Simulation summary

ZnInGaO4 in R3m, Ta on Zn's site, ordered model, charge +3 by r2SCAN → off-center displacement of Ta 0.00 Å